Calculated properties

AuSn2 (space group Pbca), (100) surface, 6.9 Å film
functional: DFT-PBE
remark: doubtful: it includes the strain energy of another functional's geometry
specific surface energy: 0.56 J m⁻²

trigonal As2In3P (space group P3m1), (11-20) face, film 8.5 angstroms in thickness
functional: DFT-PBEsol
electron affinity χ: 4.03 eV